Task: estimate the LDA result for a two-dimensional (2D) nanosheet of vulcanite cupric telluride (2 layers thick).
Answer: cleaving energy 0.21 J/m²

Q: What does PBE+D3(BJ) give for a sheet of InGaS2 in P63mc (2 layers)?
A: The cleaving energy is 0.30 J/m².